Calculated properties

Formula  Space group  Case  Functional  Result
orthorhombic ordered Ba0.5Ca0.5Al4  Cmmm  K replacing Ba, 1-in-4 replacement  PET-OMat-S (machine-learned potential)  substitutional energy 1.4 eV
tetragonal Cd2ZnSe3(100)  I-4m2  8.5-Å-thick slab  TPSS  ionization potential (IP) 5.7 eV